Computed values

Q: What does PET-OMat-S (machine-learned potential) give for ordered W0.5Mo0.5O3 (P4cc) (-0.75% (001) biaxial strain)?
A: The E_strained − E_unstrained is 0.716 meV atom⁻¹ and the half-trace of the in-plane stress tensor (compression negative) is -1.111 GPa.

Q: What does PET-OMat-S (machine-learned potential) give for RhCo3 (P-6m2) (uniaxial strain ∥ [0001]: +2.4%)?
A: The E_strained − E_unstrained is 6.491 meV atom⁻¹ and the longitudinal stress in uniaxial tension (+) or compression (−) is 7.289 GPa.

Task: estimate the PET-OMat-S (machine-learned potential) result for Ag3In (P-3m1) (-1.2% (0001) biaxial strain).
Answer: E_strained − E_unstrained 2.756 meV atom⁻¹ and half-trace of the in-plane stress tensor (compression negative) -1.830 GPa

Q: What does PET-OMat-S (machine-learned potential) give for BaCaLuAsO6 (P42/mmc) (+2% (001) biaxial strain)?
A: The E_strained − E_unstrained is 9.586 meV atom⁻¹ and the half-trace of the in-plane stress tensor (compression negative) is 5.635 GPa.